DFT results

PBEsol on HSE06 geometries gives the F-Ti pair (Fᵢ–Ti_Si) in 4H-silicon carbide (4H polytype, charge 0, spin 1/2, on the quasi-cubic site of Si, about Cs symmetry, nucleus: Si with 4 C at 1.83 to 1.91 Å, 3.23 Å from the atom with the most spin, mean of 2 alike) (remark: this charge is never the stable one; the isotropic part lacks core polarization) an isotropic HFCC of ²⁹Si of -29.0 MHz and an anisotropic HF interaction constant b for ²⁹Si (defined by A∥ = a + 2b) of -0.87 MHz.